Calculated properties

low-density amorphous structure of InGaZnO4 at 5.53 grams per cubic centimetre, O atom (bonded to 2 In and 1 Zn at 1.84 to 2.14 Å), undefected host, quenched structure no. 3
functional: HSE06 on r2SCAN geometries
remark: such values missed their lab check; a learned potential made the glass
¹⁷O NMR quadrupolar coupling parameter C_Q: 5.22 MHz